{"formula": "Ca4NiO5", "sg": "#44", "xc": "r2SCAN+U", "D_calc [g/cc]": 3.81, "energy relative to competing phases [meV atom⁻¹]": 65}
{"formula": "GeTaO4", "sg": "#63", "xc": "r²SCAN", "D_calc [g/cc]": 6.10, "energy relative to competing phases [meV atom⁻¹]": 49, "cohesive energy E_c [eV/atom]": 6.30}
{"formula": "Cr2VO5", "sg": "#2", "xc": "r²SCAN", "D_calc [g/cc]": 4.90, "energy relative to competing phases [meV atom⁻¹]": 17, "cohesive energy E_c [eV/atom]": 5.73}
{"formula": "MgNi5As4", "sg": "#11", "xc": "r2SCAN+rVV10", "D_calc [g/cc]": 7.25, "energy relative to competing phases [meV atom⁻¹]": 90, "cohesive energy E_c [eV/atom]": 4.16, "DOS at the Fermi level [per eV per atom]": 0.45}
{"formula": "beta-Ta3Ge", "xc": "r²SCAN", "D_calc [g/cc]": 14.82, "energy relative to competing phases [meV atom⁻¹]": -39, "cohesive energy E_c [eV/atom]": 7.27, "DOS at the Fermi level [per eV per atom]": 0.47, "experiment": "Ta3Ge (Fe3P type, I-4): density 14.83 g/cm³ (X-ray density, X-ray powder diffraction)"}
{"formula": "Cu7MnFe10O24", "sg": "#12", "xc": "r²SCAN", "D_calc [g/cc]": 5.48, "energy relative to competing phases [meV atom⁻¹]": 35, "cohesive energy E_c [eV/atom]": 4.83}
{"formula": "Al2RuO6", "sg": "#60", "xc": "r²SCAN", "D_calc [g/cc]": 4.98, "energy relative to competing phases [meV atom⁻¹]": 60, "cohesive energy E_c [eV/atom]": 5.58, "DOS at the Fermi level [per eV per atom]": 0.11}
{"formula": "Al6ON3", "sg": "#12", "xc": "r²SCAN", "D_calc [g/cc]": 3.06, "energy relative to competing phases [meV atom⁻¹]": 93, "cohesive energy E_c [eV/atom]": 5.31, "DOS at the Fermi level [per eV per atom]": 0.14}
{"formula": "Ag3ZnO2", "sg": "#157", "xc": "r²SCAN", "D_calc [g/cc]": 8.08, "energy relative to competing phases [meV atom⁻¹]": 35, "cohesive energy E_c [eV/atom]": 3.22, "DOS at the Fermi level [per eV per atom]": 0.10}
{"formula": "Ag5Au3Si2", "sg": "#51", "xc": "r²SCAN", "D_calc [g/cc]": 10.97, "energy relative to competing phases [meV atom⁻¹]": 26, "cohesive energy E_c [eV/atom]": 3.42, "DOS at the Fermi level [per eV per atom]": 0.22}
{"formula": "Ti2Ni3As4", "sg": "#6", "xc": "r2SCAN+rVV10", "D_calc [g/cc]": 7.15, "energy relative to competing phases [meV atom⁻¹]": 38, "DOS at the Fermi level [per eV per atom]": 0.45}
{"formula": "Ag2HfSiO5", "sg": "#14", "xc": "r²SCAN", "D_calc [g/cc]": 6.87, "energy relative to competing phases [meV atom⁻¹]": 80, "cohesive energy E_c [eV/atom]": 5.71}